Simulation summary

Bi₂InK₂Rb (Ibam, no. 72) / r²SCAN+rVV10 / calculated band-gap energy: 0.45 eV
AsOCl (P2₁2₁2₁, no. 19), (100) surface / r²SCAN+D4 / surface energy: 0.13 J/m^2